First-principles data

r2SCAN+rVV10 run on superlattice of alternating (100) layers of anatase TiO2 and GeO2, 2 and 2 cation planes in turn, stress-free, space group Pmna (remark: not checked against measurements) finished: average length of the bonds to titanium = 1.931 angstrom, minimum bond length around Ti = 1.901 angstrom, effective coordination number (ECN) of titanium = 6, maximum titanium offset with respect to its site in the ideal structure = 0.03 angstrom, average length of the bonds to germanium = 1.902 angstrom, minimum bond length around Ge = 1.880 angstrom